First-principles data

r²SCAN+rVV10//rev-vdW-DF2 run on Al(C2H5)I2 adsorbed on Al/Cu-terminated η2-CuAl(001) (axes b < c < a) (remark: the same calculation in rev-vdW-DF2 missed its lab check on binding energies) finished: harmonic Gibbs free energy of adsorption at 10 Pa and 200 °C = -1.03 eV, harmonic Gibbs free energy of adsorption at 10 Pa and 300 °C = -0.75 eV, harmonic Gibbs free energy of adsorption at 10 Pa and 400 °C = -0.47 eV
optB88-vdW//rev-vdW-DF2 run on adsorbed CO on ZrSi2(021) (axes c < a < b) with Si termination (remark: the same calculation in rev-vdW-DF2 missed its lab check on binding energies) finished: harmonic Gibbs free energy of adsorption at 10 Pa and 200 °C = 0.02 eV, harmonic Gibbs free energy of adsorption at 10 Pa and 300 °C = 0.25 eV, harmonic Gibbs free energy of adsorption at 10 Pa and 400 °C = 0.47 eV
r²SCAN+rVV10//rev-vdW-DF2 run on cyclo[CH(SiCl3)CHCHCHCH] adsorbed on Mo/Si-terminated tetragonal MoSi2(110) (remark: the same calculation in rev-vdW-DF2 missed its lab check on binding energies; some starts fell apart, so it may be short-lived) finished: harmonic Gibbs free energy of adsorption at 10 Pa and 200 °C = -0.42 eV, harmonic Gibbs free energy of adsorption at 10 Pa and 300 °C = -0.10 eV, harmonic Gibbs free energy of adsorption at 10 Pa and 400 °C = 0.21 eV
RPBE//rev-vdW-DF2 run on AlI3 adsorbed on Al-terminated Ni2Al3(10-11) (remark: the same calculation in rev-vdW-DF2 missed its lab check on binding energies; some starts fell apart, so it may be short-lived) finished: harmonic Gibbs free energy of adsorption at 10 Pa and 200 °C = -0.62 eV, harmonic Gibbs free energy of adsorption at 10 Pa and 300 °C = -0.35 eV, harmonic Gibbs free energy of adsorption at 10 Pa and 400 °C = -0.09 eV
optB88-vdW//rev-vdW-DF2 run on CH3CH(CH3)NCHCH3 adsorbed on Al-terminated NiAl(100) (remark: the same calculation in rev-vdW-DF2 missed its lab check on binding energies) finished: harmonic Gibbs free energy of adsorption at 10 Pa and 200 °C = -1.11 eV, harmonic Gibbs free energy of adsorption at 10 Pa and 300 °C = -0.81 eV, harmonic Gibbs free energy of adsorption at 10 Pa and 400 °C = -0.52 eV
r²SCAN+rVV10//rev-vdW-DF2 run on cyclo[CH2CH2CH2CH2CH2CH2CHCH]* on Ir(100) (remark: the same calculation in rev-vdW-DF2 missed its lab check on binding energies) finished: harmonic Gibbs free energy of adsorption at 10 Pa and 200 °C = -1.02 eV, harmonic Gibbs free energy of adsorption at 10 Pa and 300 °C = -0.73 eV, harmonic Gibbs free energy of adsorption at 10 Pa and 400 °C = -0.45 eV
RPBE//rev-vdW-DF2 run on AlH2F on the Al-terminated (110) surface of D0₂₃ ZrAl3 (remark: the same calculation in rev-vdW-DF2 missed its lab check on binding energies) finished: harmonic Gibbs free energy of adsorption at 10 Pa and 200 °C = -0.32 eV, harmonic Gibbs free energy of adsorption at 10 Pa and 300 °C = -0.06 eV, harmonic Gibbs free energy of adsorption at 10 Pa and 400 °C = 0.19 eV
r²SCAN+rVV10//rev-vdW-DF2 run on Ti(CH3)2Cp2 adsorbed on N/Ti-terminated TiN(100) (remark: the same calculation in rev-vdW-DF2 missed its lab check on binding energies) finished: harmonic Gibbs free energy of adsorption at 10 Pa and 200 °C = 0.25 eV, harmonic Gibbs free energy of adsorption at 10 Pa and 300 °C = 0.52 eV, harmonic Gibbs free energy of adsorption at 10 Pa and 400 °C = 0.78 eV